First-principles data

oxygen at the (11-23)[1-100] symmetric tilt grain boundary in hcp ruthenium, 1 solute atom per 0.83 nm² by RPBE (remark: the same calculation in r2SCAN missed its lab check) -> segregation energy at the most stable site, relative to an interstitial site in bulk Ru (negative = favorable segregation) -1.60 eV
O at the coincidence interface of Ru(0001) with O-terminated α-quartz SiO2(0001), most stable interstitial site, one solute atom per 0.82 nm², matched at 13:4 surface cells, rotated by 13.9°, SiO2 strained by -0.9% and -0.9% by DFT (r2SCAN) (remark: not checked against measurements; an idealized interface, with no sites tried inside the SiO2) -> solute segregation energy, referenced to an interstitial site in bulk Ru (negative values favour segregation) -3.42 eV
interfacial O at coincident Ru(0001)/TaN(0001) (WC type, N-terminated), interfacial solute density of one atom per 1.01 nm², 16:13 surface cells in coincidence at 13.9°, TaN side strained by 2.2% and 2.2% by DFT (r2SCAN) (remark: not checked against measurements; an idealized interface, with no sites tried inside the TaN) -> segregation energy at the most stable site, relative to an interstitial site in bulk Ru (negative = favorable segregation) -2.10 eV
O at the coincidence interface of Ru(0001) with TiN(001), one solute atom per 1.01 nm², matched at 16:11 surface cells, rotated by 4.3°, TiN strained by 3.1% and -0.2% by DFT (PBEsol) (remark: not checked against measurements; an idealized interface, with no sites tried inside the TiN) -> segregation energy at the most stable site, relative to an interstitial site in bulk Ru (negative = favorable segregation) -2.26 eV
B at the coincidence interface of Ru(0001) with Al-terminated α-Al2O3(0001), substituting for Ru 2.6 Å from the interface plane, one solute atom per 0.76 nm², matched at 3:1 surface cells, rotated by 30°, Al2O3 strained by -1.6% and -1.6% by DFT (r2SCAN) (remark: not checked against measurements; an idealized interface, with no sites tried inside the Al2O3; the cell's two interfaces act on each other across the thin layer; a lower structure may exist) -> solute segregation energy, referenced to an interstitial site in bulk Ru (negative values favour segregation) 0.79 eV
N at the Ru(0001)/Si-terminated 3C-SiC(111) coincidence interface, interfacial solute density of one atom per 0.76 nm², 4:3 surface cells in coincidence at 30°, SiC side strained by 1.4% and 1.4% by RPBE (remark: not checked against measurements; an idealized interface, with no sites tried inside the SiC) -> segregation energy at the most stable site, relative to an interstitial site in bulk Ru (negative = favorable segregation) -1.79 eV
C impurity at the Ru(0001)/Ti(0001) CSL interface, site: most stable interstitial, area per solute: 1.01 nm², matched surface cells: 16:13, rotation: 13.9°, Ti strain: 2.2% and 2.2% by DFT (r2SCAN) (remark: not checked against measurements; an idealized interface, with no sites tried inside the Ti; a lower, rearranged form isn't counted) -> solute segregation energy, referenced to an interstitial site in bulk Ru (negative values favour segregation) -2.14 eV
interfacial H in the Ru(0001)/two-layer graphene coincidence supercell, most stable interstitial site, one solute atom per 0.82 nm², matched at 13:16 surface cells, rotated by 13.9°, graphene strained by -1% and -1% by r2SCAN+rVV10 (remark: not checked against measurements; an idealized interface, with no sites tried inside the graphene) -> solute segregation energy, referenced to an interstitial site in bulk Ru (negative values favour segregation) -0.49 eV
H-segregated Ru(0001)/wz-AlN(000-1) coincidence interface, N-terminated, interfacial solute density of one atom per 0.76 nm², 4:3 surface cells in coincidence at 30°, AlN side strained by 0.5% and 0.5% by DFT (PBEsol) (remark: not checked against measurements; an idealized interface, with no sites tried inside the AlN) -> segregation energy at the most stable site, relative to an interstitial site in bulk Ru (negative = favorable segregation) 0.03 eV
B at the coincidence interface of Ru(0001) with β-Si3N4(0001), one solute atom per 1.58 nm², matched at 25:3 surface cells, rotated by 30°, Si3N4 strained by 2.6% and 2.6% by DFT (PBEsol) (remark: not checked against measurements; an idealized interface, with no sites tried inside the Si3N4) -> segregation energy at the most stable site, relative to an interstitial site in bulk Ru (negative = favorable segregation) -1.79 eV